| formula | space group | system | method | remark | log10 of the equilibrium concentration of dissolved B in atoms per host atom at 100 °C | log10 of the equilibrium concentration of dissolved B in atoms per host atom at 400 °C |
|---|---|---|---|---|---|---|
| zirconium (Zr) | P6$_{3}$/mmc, No. 194 | one boron atom captured by a single vacancy, equilibrated vacancies, P_B$_{2}$H$_{6}$ = P_H$_{2}$ = 1 bar, provided no compound phase forms | r2SCAN+rVV10 on rescaled r2SCAN geometries | not checked against measurements; a site further from the vacancy may bind it more | -16.3 | -6.3 |